DFT results

Crystal & Space group & System & Method & Remark & Result \\
\hline
2H-tungsten(IV) sulfide & - & B(W) defect & HSE06 & not checked against measurements & highest stable charge 0.00 e; lowest stable charge -2 e \\
first transition state in the aqueous cleavage of the Si-C bond of Si(OH)F2-CH2SiH3 (a cluster model of SiC or SiCO) by HF & - & 3 further explicit waters, etchant at 1 mol/L, associative path; at this point: Si-F forms and 2 H transfers & ωB97M-V/SMD//B3LYP-D4 & - & Si-C Wiberg bond order (bond to the leaving group) 0.79; intrinsic atomic orbital charge on the central Si 1.91 e; intrinsic atomic orbital charge on the leaving C -1.13 e; Si-F Wiberg bond order (forming bond) 0.20 \\
hexagonal elemental ruthenium & P63/mmc & isolated 1.17 nm thick (10-10) slab, 10-atomic-layer slab, Ru termination on both sides, each cut 0.78 Å above the adjacent layer, 300 K, current ∥ [1-210] & r²SCAN & not checked against measurements; magnetic here, unlike the bulk, perhaps spuriously; functionals differ widely on its moments & ballistic conductance per width 20.8 G₀/nm; ballistic conductance per cross-sectional area 1.38 ×10¹⁵ S/m²; ratio to the bulk's ballistic conductance per area 0.944; ratio to the bulk's conductivity (at the same constant relaxation time) 0.729; share of the ballistic conductance in the majority spin channel 53 % \\
thermal ALD, film: MoSi2, starting surface: tetragonal MoSi2(112), Si-terminated, pulse sequence: MoF6, SiH4 & - & doses: 10 Pa for 2 s then 100 Pa for 10 s, with 5 s purges & a mean-field microkinetic model on r2SCAN+rVV10//rev-vdW-DF2 (worse than guessing on published processes) & this model missed its lab check; some by-products' volatility is assumed; saturation is unsure, as dense layers rebuild the surface; no growth of MoSi2, with solid MoF3 favoured; that may be false, as this functional puts deposition too far uphill; not yet steady & net Mo growth per cycle (100 °C) 0.00 atoms/nm²; net Si growth per cycle (100 °C) -0.017 atoms/nm² \\
HfSiO4 & I41/amd & P on Si's site, net spin 1 μB at charge -4 and 0 μB at charge -5 & HSE06 & it has rearranged away from the named sites; one charge is never the lowest (negative U); an unsure charge correction; one vibration describes it poorly; such values missed their lab check & Huang Rhys factor (charge -4, from the geometry of charge -5) 34; effective phonon energy (charge -4, along the -4/-5 configuration coordinate) 53 meV; Huang Rhys factor (charge -5, from the geometry of charge -4) 55; effective phonon energy (charge -5, along the -4/-5 configuration coordinate) 29 meV; emission width at 0 K (hole capture at charge -5) 0.49 eV \\
the first intermediate in the aqueous cleavage of the Si-O bond of Si(OH)F2-OSiH3 (a cluster model of SiO2) by water (helped by H2SO4) & - & 3 further explicit waters, etchant at 1 mol/L, its parts already together, associative path; at this point: adduct & B3LYP-D4/C-PCM & - & Si-O distance (bond to the leaving group) 1.655 Å \\
gaseous BH2(CO) & - & name: carbonyldihydridoboron & ωB97M-V without VV10//ωB97X-D3(BJ) & - & dipole moment 0.02 D \\
cubic Hg3Tl & Pm-3m & r²SCAN geometry & LAK & - & product ρλ of resistivity and mean free path (constant mean free path) 14.6 ×10⁻¹⁶ Ω m² \\
amorphous InGaZnO4 of low density (5.24 g/cm³) & - & Zn atom (bonded to 3 O; 3.97 Å from the defect) at an O vacancy holding two H (charge 0; as two H on metals; the missing O was bonded to 2 Ga and 1 Zn; nearest metals Zn at 1.7 Å, Ga at 2.0 Å, Ga at 2.7 Å, Zn at 2.8 Å and Zn at 3.5 Å) & r²SCAN & such values missed their lab check; a learned potential made the glass; includes a lasting rearrangement of the glass & quadrupole coupling C_Q of ⁶⁷Zn 54.0 MHz; field-gradient asymmetry η 0.24 \\
monoclinic hafnium(IV) oxide & - & Hg(Hf) defect, overall spin moment 1 μB when the defect charge is -3, 0 μB when it is -4, metastable arrangement when it is -4 & r²SCAN & one charge is never the lowest (negative U); one vibration describes it poorly; the host also self-traps holes; from an extrapolated curve; such barriers missed their lab check, and real ones can be far lower & Marcus capture barrier (hole capture at charge -4) 0.91 eV \\
oxidation of the Si–H bond in the silicon cluster model SiH(SiH3)2–H by HO2⁻ in aqueous solution & - & reactants plus 3 explicit H2O, etchant conc. 1 M, multistep oxidative route & ωB97M-V/SMD//B3LYP-D4 & this method missed its lab check; the change with temperature is unreliable; probably too high, as this functional overestimates saddles with a long O-O bond & Gibbs energy barrier at 80 °C (largest rise from the reactants or any minimum reached first) 94.7 kJ/mol; log10 of the Eyring rate per bond in s⁻¹ (80 °C, 1 mol/L of etchant) -1.1 \\
gas-phase dissociation MeCHO → CH2CHO + H & - & parent molecule: acetaldehyde & B2GP-PLYP-D3(BJ)//ωB97X-D3(BJ) & not checked against measurements & bond dissociation energy at 0 K 4.01 eV \\
amorphous 2:1:2 indium-gallium-zinc oxide & - & Ga atom (bonded to 4 O; to 5 O without the defect; 2.18 Å from the defect) at an O vacancy holding two H (charge +2; as one H on metal and a hydroxyl; the missing O was bonded to 1 In, 1 Ga and 2 Zn; nearest metals Zn at 1.8 Å, Zn at 2.0 Å, Ga at 2.2 Å, In at 2.9 Å and Zn at 3.3 Å) & r²SCAN & not checked against measurements; a learned potential made the glass; without the cell's charged background, about 0.2 eV higher per unit of positive charge; with the core hole its sign may differ & initial-state Ga 1s binding-energy shift (relative to its element's mean in the defect-free film) 0.49 eV; initial-state Ga 1s binding-energy shift (relative to the same atom without the defect) 0.75 eV \\
the gas-phase reaction SiH2(CH3)2 → Si(CH3)2 + H2 & - & - & rev-vdW-DF2//PBE0-D3(BJ) & not checked against measurements & reaction enthalpy at 298 K 218.1 kJ/mol \\
In-Zn-O in the amorphous phase (In:Zn at. ratio 1:3) & - & O atom (bonded to 2 In and 2 Zn at 2.01 to 2.13 Å), pristine, quenched model 3 & r²SCAN & such values missed their lab check; a learned potential made the glass & quadrupole coupling C_Q of ¹⁷O 2.94 MHz; field-gradient asymmetry η 0.72 \\
the gas-phase dissociation Ge(O)Me2⁻ → Ge(O)Me + CH3⁻ & - & - & ωB97M-V//ωB97X-D3(BJ) & not checked against measurements & dissociation energy at 0 K 3.47 eV \\